First-principles data

At the r2SCAN+rVV10 level, Ag3Cd3Ga4Te10 (R32) shows a magnetic moment of 0.00 μB/atom.
At the HSE06 hybrid DFT level, Mn$_2$GaCr$_3$Se$_8$ (No. 166) shows a calculated least direct gap of 1.06 eV and a calculated band gap with spin-orbit coupling of 0.94 eV.
According to GGA-PBEsol, Ca$_5$Sm$_2$Rh (No. 12) has a density of 3.48 g/cm³ and a states at Fermi level of 1.08 per eV per atom.
At the Boltzmann equation in PET-MAD, on a structure that the potential relaxed and DFT didn't, with Li's mass set to 23 level, LiBaBi (No. 62) (temperature: 300, mass of: Li, mass: 23.0) shows a share of the lattice thermal conductivity that is tunnelling between modes at 300 K by the Boltzmann equation in a learned potential, with one element's mass changed of 6.21 %, a share of the heat-carrying phonons' scattering that is by four-phonon collisions at 300 K by the Boltzmann equation in a learned potential, with one element's mass changed of 12.0 %, a free path beyond which half of the heat is carried at 300 K by the Boltzmann equation in a learned potential, with one element's mass changed of 17.2 nm, a lattice thermal conductivity along a at 300 K by the Boltzmann equation in a learned potential, with one element's mass changed of 1.26 W/(m K), a lattice thermal conductivity along b at 300 K by the Boltzmann equation in a learned potential, with one element's mass changed of 1.60 W/(m K) and a lattice thermal conductivity along c at 300 K by the Boltzmann equation in a learned potential, with one element's mass changed of 1.09 W/(m K).
At the r2SCAN meta-GGA level, BeGaAsTe (No. 156) shows an electronic permittivity of 8.99.
According to r2SCAN+rVV10, Ga$_4$GeSb$_2$Se (No. 121) has a lattice thermal conductivity in its best direction at 300 K by the Boltzmann equation in r2SCAN of 10.28 W/(m K).
According to perturbation theory (r2SCAN), rock-salt LaP (temperature: 900, bands: hse06, carriers: electrons, doping: 19) has an electronic permittivity, as AMSET was given it of 18.0.
At the r2SCAN+rVV10 level, Cs$_2$Cd$_3$SnSe$_6$ (No. 15) (temperature: 300) shows a lattice thermal conductivity along c at 300 K by the Boltzmann equation in r2SCAN of 0.26 W/(m K).